With PET-OMat-S (machine-learned potential), we obtain for N3NbTaV [P-6m2] (ordering with P-6m2 symmetry, 14% of pairs unlike) a ΔE_f of -1.14 eV/atom.

With PET-OMat-S (machine-learned potential), we obtain for GaN5Sc3Y [Cm] a Voigt–Reuss–Hill shear modulus of 82.11 GPa, an isotropic Young's modulus in the Voigt–Reuss–Hill (VRH) scheme of 211.7 GPa, a Poisson's ratio (Voigt–Reuss–Hill average) of 0.289, a speed of sound (longitudinal, polycrystalline) of 7.406 km s⁻¹, a transverse sound velocity v_t of the polycrystalline aggregate of 4.033 km s⁻¹ and a Debye characteristic temperature from elastic data of 585.7 K.

Calculations on zinc-blende CuI with GFN1-xTB (tight binding) yield an effective mass of electrons of 0.16 m0. Experiment gives it an electron mass of 0.33 m_e.

With LDA, we obtain for MgCdZn4S6 [R3m] (+1% biaxial strain in the (11-20) plane) an effective mass of electrons of 0.17 m0.